First-principles data

compound, system, method, remark, specific resistance added to the clean boundary's [fΩ m²], specific resistance [fΩ m²], mean electron reflection probability [%], Landauer conductance per area [×10¹⁵ S/m²]
"N solutes at the coherent Σ3 (112) twin, tilt axis [11̄0], in bcc W", "solute in interstitial positions, 1.36 per nm² of boundary area", r2SCAN + Landauer transport, this method missed its lab check on pure metals' clean boundaries; the functionals differ widely on the added resistance; may not be converged, 0.059, 1.05, 46.9, 0.4452
Mn solute at the fcc Cu Σ3 (112)[11̄0] STGB, "Cu-site substitution, solute areal density 1.6 nm⁻²", PBEsol + Landauer transport, the same calculation in r2SCAN missed its lab check on pure metals' clean boundaries; the functionals differ widely on the added resistance; what a magnetic solute adds depends strongly on the functional; may not be converged, 0.070, 0.174, 16.4, 0.9429
Mn at the Σ17 (530)[001] symmetric tilt grain boundary in bcc Mo, "substituting for Mo, 3.46 solute atoms per nm²", PBEsol + Landauer transport, the same calculation in r2SCAN missed its lab check on pure metals' clean boundaries; what a magnetic solute adds depends strongly on the functional; the functionals differ on the solute's moment; may not be converged; its magnetic state is unsure, -0.058, 0.754, 48.3, 0.6403